Computed values

| formula | space group | method | remark | B/G | vl [km/s] | transverse sound velocity [km/s] | mean acoustic wave velocity [km/s] | Debye temperature [K] | minimum lattice contribution to the thermal conductivity [W/m·K] |
|---|---|---|---|---|---|---|---|---|---|
| CeIrSi | P2₁3 | r²SCAN | metallic, and in good metals electrons carry most of the heat | 6.34 | 3.82 | 1.38 | 1.57 | 168 | 0.48 |
| Rh₂IrO₆ | P4₂/mnm | r²SCAN | metallic, and in good metals electrons carry most of the heat | 2.60 | 6.90 | 3.48 | 3.91 | 532 | 1.6 |
| Bi3TiNbO9 | P21 | r²SCAN | - | 1.38 | 4.24 | 2.57 | 2.84 | 357 | 0.93 |
| Sc₃AsN | Cmcm | r²SCAN | metallic, and in good metals electrons carry most of the heat | 1.39 | 7.22 | 4.38 | 4.84 | 566 | 1.4 |
| Y₃CuGe₃ | C2/m | r²SCAN | metallic, and in good metals electrons carry most of the heat | 1.48 | 5.20 | 3.10 | 3.43 | 371 | 0.84 |
| La₄GePSe₂ | P2/m | r2SCAN+rVV10 | metallic, and in good metals electrons carry most of the heat | 1.70 | 4.62 | 2.65 | 2.95 | 286 | 0.59 |
| Sc2NiPdGa4 | Amm2 | r²SCAN | metallic, and in good metals electrons carry most of the heat | 1.95 | 5.38 | 2.97 | 3.31 | 391 | 0.99 |
| KSmSe₂ | R3̄m | r2SCAN+rVV10 | - | 1.55 | 3.94 | 2.32 | 2.57 | 247 | 0.50 |
| Zr₂CoNiIr₂Al₂ | P4̄m2 | r²SCAN | metallic, and in good metals electrons carry most of the heat | 2.88 | 5.23 | 2.55 | 2.86 | 345 | 0.94 |
| KBa₄Sb₃O | I4/mcm | r2SCAN+rVV10 | - | 1.52 | 3.32 | 1.96 | 2.18 | 196 | 0.37 |
| La₂AgC | Cmcm | r²SCAN | metallic, and in good metals electrons carry most of the heat | 2.56 | 3.66 | 1.86 | 2.08 | 214 | 0.49 |
| La2Cu2O2TeS | P4mm | r²SCAN | - | 2.35 | 4.37 | 2.28 | 2.55 | 286 | 0.71 |
| BaZn₆Si₂ | P4/mmm | r²SCAN | metallic, and in good metals electrons carry most of the heat | 1.57 | 4.26 | 2.50 | 2.77 | 315 | 0.75 |
| Y₃FeZn | C2/m | r²SCAN | metallic, and in good metals electrons carry most of the heat | 2.68 | 3.86 | 1.93 | 2.16 | 220 | 0.50 |
| Pd₆InAs | P4/mmm | r²SCAN | metallic, and in good metals electrons carry most of the heat | 3.68 | 4.52 | 2.02 | 2.28 | 272 | 0.77 |
| BaMgS2 | Pmmn | r2SCAN+rVV10 | - | 1.94 | 4.98 | 2.75 | 3.06 | 311 | 0.68 |
| CaLaPd₂Ga₂ | P3̄m1 | r²SCAN | metallic, and in good metals electrons carry most of the heat | 3.83 | 3.63 | 1.60 | 1.80 | 191 | 0.48 |
| Ga2GeO5 | Cmcm | r²SCAN | - | 2.56 | 7.47 | 3.78 | 4.24 | 573 | 1.7 |
| BaCo₂(PO₄)₂ | R3̄ | r2SCAN+U | - | 1.64 | 5.53 | 3.21 | 3.56 | 460 | 1.3 |
| Ba₆Cu₃N₅ | P4₂mc | r²SCAN | - | 2.85 | 3.75 | 1.83 | 2.06 | 217 | 0.52 |
| SrRuIrGe₂ | I4̄m2 | r²SCAN | metallic, and in good metals electrons carry most of the heat | 1.49 | 4.51 | 2.68 | 2.97 | 331 | 0.77 |
| ScHfNiRh | F4̄3m | r²SCAN | metallic, and in good metals electrons carry most of the heat | 3.15 | 4.74 | 2.24 | 2.52 | 295 | 0.80 |
| Sc₃CoSi₃ | C2/m | r²SCAN | metallic, and in good metals electrons carry most of the heat | 1.42 | 7.57 | 4.56 | 5.05 | 589 | 1.4 |
| La2YC6 | C2/m | r²SCAN | metallic, and in good metals electrons carry most of the heat | 2.49 | 5.58 | 2.85 | 3.20 | 378 | 0.99 |